Calculations on hexagonal Ni₂AsBr (space group No. 187) with DFT-PBEsol yield an energy of formation of -0.12 eV/atom. Calculations on LaTi2NbO7 (space group Cmcm) (on the lattice of LaY2NbO7) with optB88-vdW (remark: doubtful) yield a density of states within about 0.4 eV of the Fermi level of 0.525 states/eV per atom and a spin polarisation near the Fermi level of 55.60 %. With PET-OMAD-S+D3(BJ) (machine-learned potential), we obtain for hexagonal ordered W₀.₅Mo₀.₅S₂ (space group No. 187) (ε_[112̄0] = +1%, uniaxial) an energy relative to the unstrained cell of 1.198 meV/atom and a uniaxial stress, positive in tension of 2.291 GPa. With DFT-PBEsol, we obtain for rhombohedral Ti₃AlO₆ (space group No. 146) a volume of 9.8 Å³/atom. Calculations on VTa (space group R-3m) with MACE-MPA-0 (machine-learned potential) yield an energy of formation of 0.28 eV/atom. With DFT-PBE, we obtain for trigonal Cd₄SSeTe₂ (space group No. 156) a volume of 32.0 Å³/atom. Calculations on trigonal TiSSe (space group No. 156) with DFT (LDA) yield an energy of formation of -1.37 eV/atom. With GW (G₀W₀@PBE), we obtain for tetragonal B₂PAs (space group No. 115) a calculated band gap of 1.81 eV. With DFT-r2SCAN, we obtain for orthorhombic W₂RuIrO₈ (space group No. 35) a lattice constant a of 6.792 Å, a lattice constant b of 6.804 Å, a lattice constant c of 5.754 Å, a density of 9.854 g/cm³ and a mean distance to the nearest neighbour of 1.945 Å. With DFT (LDA), we obtain for rutile SnO2 (space group P42/mnm) (+2% biaxial strain in the (001) plane) (remark: without LO-TO splitting) a top optical phonon of 721 cm-1. In experiments on unstrained SnO2 (rutile, P42/mnm), the highest zone-centre phonon is 776 cm⁻¹ (B2g Raman). Calculations on tetragonal WSO₆ (space group No. 123) with DFT-PBE yield a volume of 12.4 Å³/atom. With DFT-PBE, we obtain for rhombohedral Zr₃N (space group No. 167) a density of states at the Fermi level of 0.826 states/eV per atom. Calculations on monoclinic GeSiN₂O (space group No. 8) (ε_[010] = -1.5%, uniaxial) with DFT-PBE yield an energy relative to the unstrained cell of 2.046 meV/atom and a uniaxial stress, positive in tension of -3.154 GPa. Calculations on Ta2Nb2CuAgAl10 (space group I4/mmm) (+1% biaxial strain in the (001) plane) with DFT-PBE yield an energy relative to the unstrained cell of 2.301 meV/atom and a mean in-plane stress, positive in tension of 2.453 GPa. Calculations on Cu2Al3 (space group P-3m1) (+1.6% biaxial strain in the (0001) plane, other dimensions held) with EAM (force field) yield an energy relative to the unstrained cell of 5.008 meV/atom and a mean in-plane stress, positive in tension of 2.994 GPa. Calculations on monoclinic ordered Ge₀.₄Si₀.₆O₂ (space group No. 5) (-0.5% (001) biaxial strain) with DFT-PBE yield a longest distance from Si to its first shell of neighbours of 1.640 Å.